β-Si3N4(0001) with 6.0 F and 6.0 NH per nm², etch step (*N)2SiF2 + HCl(g) → (*N)SiClF2 + *NH (HCl breaking the Si-N back bond; once the site has reacted with 1 HF; the site also has a dative bond to *NH2), 1.50 nm² cell
functional: HSE06-D3(BJ)//r²SCAN+rVV10
remark: one edge is a state of the slab's back; other bonds change too
computed gap between the highest occupied and lowest unoccupied levels of the thin slab with adsorbed products, including surface states: 5.02 eV

H/Si(100)-(2×1) with H-Si-Si-H dimers, etch step F2(g) → F (on a further Si) + F (on the site's neighbour Si), with none of the surface's bonds parted (the first reaction of F2 near the Si-Si back bond of (*Si)2(*SiH)SiH; doped with P; P in place of a subsurface Si, two bonds from the site), in-plane cell area of 1.18 nm²
functional: HSE06-D3(BJ)//r²SCAN+rVV10
remark: a state is metallic, and so sensitive to the k-mesh; its electronic state is in doubt; its k-points omit Γ, so the gap may be too wide
computed electronic gap of the starting thin slab model, counting surface states: 0.00 eV

amorphous SiO2 with 4.1 OH per nm², reaction O-H* + SiH3Cl → O-SiH3* + HCl (first ligand exchange), 1.45 nm² cell
functional: r²SCAN+rVV10
remark: one patch of a glass that a learned potential made
computed E_gap (thin slab, incl. surface states, before reaction): 6.20 eV
computed thin-slab band gap with surface states for the activated complex: 5.34 eV
computed thin-slab band gap with surface states for the product surface after any gaseous product has desorbed: 6.18 eV